| crystal | space group | functional | shear elastic modulus [GPa] | Young's modulus of elasticity [GPa] |
|---|---|---|---|---|
| BiSnPt2Ba | P2_1/m | r2SCAN+rVV10 | 24 | 67 |
| OsIn36Te18Se17 | P3m1 | r2SCAN+rVV10 | 16 | 40 |
| Cu3Sr2O5 | Cmmm | r2SCAN+U | 57 | 148 |
| TaTiSe | P4/nmm | r2SCAN+D4 | 44 | 109 |
| ScCd2SbO6 | P2_1/c | r2SCAN | 85 | 220 |
| Bi2Zr3Te | Cmcm | r2SCAN+rVV10 | 63 | 155 |
| FeMnGe | P-3m1 | r2SCAN | 56 | 141 |
| Sc5S7 | P-1 | r2SCAN | 48 | 118 |